compound	system	method	remark	transition-state energy referenced to the vapour-phase reactant [eV]
the reaction Co(iPr-dad)2* → Co(CH3CH(CH3)NCHCNCH(CH3)CH3)(iPr-dad)* + H* on Si-terminated CoSi2(111) precovered with 5.4 Cl per nm²	1.49 nm² cell, iPr-dad: 1,4-diisopropyl-1,4-diazabutadiene	rev-vdW-DF2	this method missed its lab check on clean surfaces' barriers; the barrier may be too high, as the path starts above the reactants' lowest state; any barrier to entering the layer is left out	-1.05